Computed values

MoO2Cl2(a) → MoOCl2(a) + O(a) on Si-terminated t-MoSi2(112) predosed to a coverage of 8.1 Cl atoms/nm², surface cell area 1.24 nm² | harmonic transition-state theory on r²SCAN+rVV10//rev-vdW-DF2 (remark: the same calculation in rev-vdW-DF2 missed its lab check on clean surfaces' barriers; the layer has a lower arrangement that the search missed; the surface itself rearranges; the layer rearranges into a higher form than its reference, and a lower one may exist; may include a further rebuilding of the surface; may be too fast, as any rise to the separated fragments isn't counted) | log10(reaction probability per collision from the gas) at 300 °C, site blocking by the layer ignored 0.0
Si2ON2 (Cmc21), Au on Si's site | DD-RSH-CAM | 300 K emission peak width (FWHM) for capture of a VBM hole by the -2 charge state 0.64 eV